Crystal & Space group & Theory & Incompressibility [GPa] \\
\hline
ScCuAuAl & F-43m & r²SCAN & 125 \\
monoclinic Pb$_{2}$NaIO$_{6}$ & P2$_{1}$/c & r²SCAN & 65 \\